Q: What does HSE06 give for the N_O-S_O associate in monoclinic HfO2 (P21/c, monoclinic) (charge 0, spin 1/2, on the O site with 4 Hf at a mean 2.20 Å and the O site with 3 Hf at a mean 2.08 Å, about C1 symmetry, nucleus: Hf with 5 O at 2.06 to 2.25 Å, 1 N at 2.18 Å and 1 S at 2.59 Å, 2.18 Å from the atom with the most spin) (remark: this charge is never the stable one; the isotropic part lacks core polarization)?
A: The principal ¹⁷⁷Hf hyperfine value (smallest in size) is -14.4 MHz, the principal ¹⁷⁷Hf hyperfine value (middle in size) is -20.3 MHz and the principal ¹⁷⁷Hf hyperfine value (largest in size) is -20.6 MHz.